First-principles data

* α-cristobalite SiO2(101) with 4.9 Si-CH3 per nm², band of the Si-C stretch of CH3 bonded to Si (mixed with the motion of the slab's own bonds; 8 modes per cell), 1.6 nm² cell: r2SCAN+rVV10 (remark: less sure, as it couples to atoms that were held) weight of the assigned motion in the band 64 %
* otherwise H-terminated Si(001)-2×1, band of the wag of H bonded to B and Si (mixed with the motion of the slab's own bonds; twist of BH2 bonded to two Si; one mode per cell) at the reacting site after the step B2H6(g) → BH3* + BH3(g) (at the two atoms of one dimer (bare Si and bare Si)), 2.4 nm² cell: r2SCAN+rVV10 (remark: the product may have lower forms; less sure, as it couples to atoms that were held) weight of the assigned motion in the band 41 %